First-principles data

| Formula | Symmetry | Functional | Remark | Calculated density [g cm⁻³] | experiment |
|---|---|---|---|---|---|
| MgPdPtZn | F-43m | r2SCAN | elastically unstable | 11.1 | - |
| MnPd$_6$Sb | P4/mmm, No. 123 | r2SCAN | - | 10.9 | - |
| Ba6MgSi2 | Immm | r2SCAN | - | 3.73 | - |
| BaSi$_2$O$_2$N$_2$ | Pbcn, No. 60 | r2SCAN | - | 4.53 | - |
| Co$_7$Pt$_6$ | R$\bar{3}$m, No. 166 | r2SCAN | - | 15.5 | - |
| LaFe | Fmmm, No. 69 | r²SCAN+rVV10 | elastically unstable | 6.20 | - |
| Y$_3$Ir$_2$Pd | P4/mmm, No. 123 | r2SCAN | - | 10.3 | - |
| Ca4NiGa | C2/c | r2SCAN | - | 2.75 | - |
| Zr$_5$In$_4$ | P6$_3$/mcm, No. 193 | r2SCAN | - | 7.54 | - |
| C$_{12}$H$_{21}$NO$_3$S | P2$_1$, No. 4 | r²SCAN+rVV10 | - | 1.32 | - |
| Zr4ZnInC2 | P-6m2 | r2SCAN | elastically unstable | 6.66 | - |
| BaAgAlSn2 | I-4m2 | r2SCAN | - | 6.24 | - |
| Ni$_6$GeS$_2$ | I4mm, No. 107 | r2SCAN | - | 7.36 | - |
| Pu$_2$Te$_4$O$_{11}$Cl$_2$ | P$\bar{1}$, No. 2 | r2SCAN | - | 5.84 | - |
| Bi$_2$TeO$_6$ | Cmce, No. 64 | r2SCAN | - | 8.81 | - |
| KScP$_2$S$_6$ | Fdd2, No. 43 | r²SCAN+rVV10 | elastically unstable | 2.06 | - |
| Ca$_2$Cu(PO$_4$)$_2$ | C2/m, No. 12 | r2SCAN | - | 3.33 | - |
| BaIn$_4$Bi$_2$ | P4$_2$/mnm, No. 136 | r²SCAN+rVV10 | - | 7.57 | - |
| Ca2IrO4 | Cmmm | r2SCAN | - | 5.58 | - |
| Ba$_2$PtGa$_7$ | P$\bar{4}$m2, No. 115 | r2SCAN | - | 7.22 | - |
| Mg$_3$Ni$_4$Ga | I4/mmm, No. 139 | r2SCAN | - | 5.96 | - |
| BaMnSe$_3$ | C2/c, No. 15 | r²SCAN+rVV10 | - | 5.67 | - |
| α-Sr2CrO4 | I4/mmm | r²SCAN+U | - | 5.29 | - |
| Er$_2$Ru$_3$Si$_5$ | Ibam, No. 72 | r2SCAN | - | 8.09 | - |
| LiGeF$_5$ | C2/c, No. 15 | r2SCAN | - | 3.39 | - |
| Sr$_2$Pd$_4$In$_3$Bi | P$\bar{4}$m2, No. 115 | r2SCAN | - | 7.97 | - |
| YRh5In4 | P4/mmm | r2SCAN | elastically unstable | 10.3 | - |
| GaMo$_4$Se$_4$S$_4$ | F$\bar{4}$3m, No. 216 | r2SCAN | - | 5.76 | - |
| BaTiSeS2 | C2221 | r2SCAN | elastically unstable | 4.47 | - |
| Ce3CuGeS7 | P63 | r2SCAN | - | 4.83 | density = 4.909 g/cm³ (hexagonal, X-ray density from lattice parameters) |
| BaGa$_2$GeO$_6$ | C2/c, No. 15 | r2SCAN | - | 4.85 | - |
| SrCu$_2$TiS$_4$ | I222, No. 23 | r2SCAN | - | 3.82 | - |